According to GGA-PBE, YSc5Ni2 (space group Amm2) has a density of 4.13 g/cm3, an E$_{compound}$ − E$_{competing}$ phases of 40 meV atom⁻¹, a cohesive energy per atom of 4.53 eV/atom and a DOS(E$_F$) of 1.61 per eV per atom. At the r²SCAN level, AuBa$_2$P (space group P2$_1$/m) shows a density of 5.45 g/cm3 and a cohesive energy per atom of 3.77 eV/atom. According to r2SCAN+rVV10, Be$_3$Tl$_2$S$_4$ (space group Ibam) has a density of 5.47 g/cm3, an E$_{compound}$ − E$_{competing}$ phases of 65 meV atom⁻¹ and a cohesive energy per atom of 4.09 eV/atom. At the r2SCAN+U level, FeMnLu$_2$O$_6$ (space group P2$_1$/c) shows a density of 8.44 g/cm3 and an E$_{compound}$ − E$_{competing}$ phases of 33 meV atom⁻¹. At the r²SCAN level, Ti2O3F (space group Amm2) shows a density of 4.13 g/cm3, a cohesive energy per atom of 6.48 eV/atom and a DOS(E$_F$) of 0.498 per eV per atom. As measured, Ti2O3F (rutile, P42/mnm) has a density of 4.26 g/cm³ (X-ray density, X-ray cell). At the r²SCAN level, MnMgO$_3$ (space group R$\bar{3}$) shows a density of 4.39 g/cm3, an E$_{compound}$ − E$_{competing}$ phases of -15 meV atom⁻¹ and a cohesive energy per atom of 5.15 eV/atom. According to r²SCAN, CoNpB$_4$ (space group I4/mmm) has a density of 9.41 g/cm3, an E$_{compound}$ − E$_{competing}$ phases of -17 meV atom⁻¹, a cohesive energy per atom of 6.17 eV/atom and a DOS(E$_F$) of 0.45 per eV per atom. At the r²SCAN level, beta-WB (space group Cmcm) shows a density of 15.62 g/cm3, an E$_{compound}$ − E$_{competing}$ phases of 15 meV atom⁻¹, a cohesive energy per atom of 7.44 eV/atom and a DOS(E$_F$) of 0.38 per eV per atom. As measured, it has a density of 15.73 g/cm³ (orthorhombic high-temperature form). As measured, WB (tetragonal, I41/amd) has a cohesive energy of 7.73 eV per atom (atomization energy from thermochemical data at 298 K). At the r2SCAN+rVV10 level, Sn$_2$Tl$_2$Te$_3$ (space group I2$_1$3) shows a density of 7.27 g/cm3, an E$_{compound}$ − E$_{competing}$ phases of 54 meV atom⁻¹ and a cohesive energy per atom of 2.99 eV/atom. According to r2SCAN+rVV10, chalcopyrite LiInTe2 (space group I-42d) has a density of 4.79 g/cm3, an E$_{compound}$ − E$_{competing}$ phases of -31 meV atom⁻¹ and a cohesive energy per atom of 3.07 eV/atom. In the lab, it shows a density of 4.87 g/cm³ (tetragonal). According to r2SCAN+rVV10, Pb2SbTe2 (space group R-3m) (no spin) has a density of 7.94 g/cm3 and a cohesive energy per atom of 3.14 eV/atom. According to r2SCAN+rVV10, BeCN2 (space group P3221) has a density of 2.40 g/cm3, an E$_{compound}$ − E$_{competing}$ phases of 298 meV atom⁻¹ and a cohesive energy per atom of 5.65 eV/atom.